DFT results

At the HSE06 level, the zinc tungsten nitride Zn₃WN₄ (Pnma, orthorhombic) shows a ΔEf of -0.26 eV/atom. According to r2SCAN, Ta3W3Re2C5N3 (Pmm2) has a ΔEf of -0.52 eV/atom. At the r2SCAN level, intermetallic ScPd₅Au₄ (Cmmm, orthorhombic) shows a ΔEf of -0.40 eV/atom. At the r2SCAN level, NaTl7U2O10 (P1) shows a ΔEf of -1.89 eV/atom. According to r2SCAN+rVV10, NiIrGe2 (Pmc21) has a ΔEf of -0.32 eV/atom. At the r2SCAN+rVV10 level, AgAlPo2 (I-42d) shows a ΔEf of -0.14 eV/atom. According to r2SCAN, Mo3ReSi8 (P3221) has a ΔEf of -0.34 eV/atom. According to r2SCAN+rVV10, Ag2TeCl6 (R-3) has a ΔEf of -0.72 eV/atom. At the r2SCANh level, Ga4AsP3 (P-43m) shows a ΔEf of -0.53 eV/atom. According to r2SCAN, Hf₃GeN₂ (P6₃/mmc, hexagonal) has a ΔEf of -1.44 eV/atom. At the r2SCAN level, the tantalum tungsten chromium carbide Ta₅WCrC₅ (Cmmm, orthorhombic) shows a ΔEf of -0.55 eV/atom. At the r2SCAN+rVV10 level, double perovskite Sr₂MgWO₆ (I4/m, tetragonal) shows a ΔEf of -3.08 eV/atom.